Calculated properties

We ran r²SCAN on In₂CuAsS₂ (space group I4̄m2, no. 119) and found that its magnetic moment is 0.00 Bohr magnetons per atom.

We ran r²SCAN+U on ReMnF₆ (space group P2/c, no. 13) and found that its magnetic moment is 0.00 Bohr magnetons per atom.

When AuYBaTe₃ (space group Cmcm, no. 63) is calculated with r²SCAN+rVV10, the magnetic moment is 0.00 Bohr magnetons per atom.

We ran r²SCAN on CrAsS (space group Pmn21) and found that its magnetic moment is 1.00 Bohr magnetons per atom.

We ran HSE06 on Ba₂Fe₃O₈ (space group I4̄2m, no. 121) and found that its magnetic moment is 0.00 Bohr magnetons per atom.

We ran r²SCAN on GeIr₂O₇ (space group C222₁, no. 20) and found that its magnetic moment is 0.00 Bohr magnetons per atom.

We ran r²SCAN on CaMn3O4 (space group P63mc) and found that its magnetic moment is 0.00 Bohr magnetons per atom.

We ran r²SCAN+rVV10 on VRh3Bi12 (space group R-3) and found that its magnetic moment is 0.00 Bohr magnetons per atom.

When LaGa3O3 (space group Pc) is calculated with r²SCAN, the magnetic moment is 0.00 Bohr magnetons per atom.

We ran r²SCAN+rVV10 on SnZnCdSbAsTe (space group P3m1, no. 156) and found that its magnetic moment is 0.00 Bohr magnetons per atom.

We ran r²SCAN on V₂Sc₂O₇ (space group Fd3̄m, no. 227) and found that its magnetic moment is 0.18 Bohr magnetons per atom.

When Al₂PdMn (space group I4/mmm, no. 139) is calculated with r²SCAN, the magnetic moment is 0.00 Bohr magnetons per atom.